BeAl2SnN4 (Pmc2_1) was studied in HSEsol, where its net magnetic moment μ equals 0.00 Bohr magnetons per atom.
Within r²SCAN, Pt2Al2Si (P-3m1) is found to have a net magnetic moment μ of 0.00 Bohr magnetons per atom.
CaAu2HfO4 (P2/m) was studied in r²SCAN, where its net magnetic moment μ equals 0.00 Bohr magnetons per atom.
Within r²SCAN, TlBa6Sr6(O2)13 (P-1) is found to have a net magnetic moment μ of 0.00 Bohr magnetons per atom.